Computed values

r2SCAN+rVV10 run on bare InP(110), surface In atom (bonded to 3 P, and to Cl of the adsorbate; 0.3 Å below the adsorbate-free surface's top heavy atom) beside reacted SiCl4 (split into Cl3Si (on P) and Cl (on In)), coverage 0.68 per nm² (remark: other products may be lower) finished: shortest bond length In-P = 2.51 Å, longest bond length In-P = 2.68 Å, bond length In-Cl (to the adsorbate) = 2.38 Å